compound; symmetry; method; result
Ni3Sn4 (001) deposited on NaCl (100); -; r2SCAN+rVV10; "shortest interatomic distance across the interface 2.94 Å; interfacial dipole energy 0.983 eV"
Ag(001) on Al-ended Nb2AlC(0001) (211 MAX structure); -; r2SCAN+rVV10; "work of separation W_sep 2.83 J/m^2; adhesion energy Wad (capped at twice the metal's surface energy) 2.59 J/m^2; Young's contact angle 0 degrees; equilibrium interface separation deq 2.04 Å"
Na2Te (111) on PbTe (111); -; r2SCAN+rVV10 with HSE06 band edges; "VBM of Na2Te relative to PbTe -1.03 eV; CBM of Na2Te relative to PbTe 1.30 eV"
MnFe3Co2Rh2; Pn-3m, No. 224; DFT (r2SCAN); bulk elastic modulus 197 GPa